r²SCAN gives trigonal Al1 Ga1 Ni2 Si1 (P3m1, no. 156) a density of 6.23 g/cm³, an energy above competing phases of 14 meV/atom, a cohesive energy of 4.58 eV/atom and a states at Fermi level of 0.24 per eV per atom.
HSE gives orthorhombic Mg3 O4 Zn1 (Pmma, no. 51) a complexity factor of the electrons in HSE06 of 1, an electron mass in HSE06, in the lightest direction of 0.33 mₑ, an electron mass in HSE06, in the heaviest direction of 0.36 mₑ, a least vertical distance from the electrons' band to the next, near its edge, in HSE06 of 2.42 eV, an assured complexity factor of the electrons in HSE06 of 1 and an assured density-of-states mass of the electrons in HSE06 of 0.34 mₑ.
r²SCAN predicts that a (111)-oriented surface of monoclinic Be3 S26 Zn24 (Cm, no. 8) has a surface energy of 0.52 J/m2.
the study of a defect (r²SCAN, against HSE06's band edges) predicts that hydrogen at an interstitial site in cubic Be3 Te4 Zn1 (P-43m, no. 215) has a defect's formation energy in mid-gap, under the growth that favours it of 1.67 eV.
r²SCAN+rVV10 predicts that triclinic As23 Se24 Tc1 Te24 (P1, no. 1) has a largest atomic moment of 1.34 μB, a magnetisation of 0.00 T and a lead of parallel spins over the best other order of -3 meV per magnetic atom.
r²SCAN gives rhombohedral N13 Sc9 Ti3 (R3, no. 146) a magnetic moment of 0.00 μB/atom.
r²SCAN gives a (001)-oriented surface of monoclinic As1 Ge1 (C2/m, no. 12) an ionization potential of 5.49 eV.
DD-RSH-CAM with spin-orbit coupling gives triclinic Al2 O5 Te1 (P-1, no. 2) a calculated excess of the least direct gap over the band gap by DD-RSH-CAM of 0.34 eV.
a learned potential, on a structure that the potential relaxed and DFT didn't gives cubic Ir16 Sc6 Si7 (Fm-3m, no. 225) a volume by a learned potential, on a structure that it relaxed and DFT didn't of 14.79 Å³ per atom, a formation energy by a learned potential, on a structure that it relaxed and DFT didn't of -0.806 eV per atom and an energy above rivals by a learned potential, on a structure that it relaxed and DFT didn't of 78 meV per atom.
r²SCAN+rVV10 predicts that hexagonal In1 Te1 (P63/mmc, no. 194) (elements: metals) has an energy of the cheapest swap of two unlike atoms of 3.09 eV.
r²SCAN+rVV10 predicts that tetragonal Be1 In1 Li1 Mg1 Te4 (I-4, no. 82) has a bulk modulus of 38 GPa.
HSE predicts that triclinic O36 Sr11 Tl2 Zn23 (P1, no. 1) (no spin) has a formation energy of -1.79 eV/atom.
r²SCAN predicts that the neutral oxygen vacancy in orthorhombic Mg4 Mo6 O15 (Fmm2, no. 42) has a change of the net moment by a vacancy of 0.00 μB.
GGA-PBEsol gives orthorhombic Ac1 O4 Ta1 (Cmc21, no. 36) a density of 9.33 g/cm³ and an energy above competing phases of -78 meV/atom.
r²SCAN gives tetragonal Al2 Ir1 (I4/mmm, no. 139) a calculated band gap of 0.00 eV.
r²SCAN gives LiAg4F5 (I4) a volume of 12.8 Å³/atom.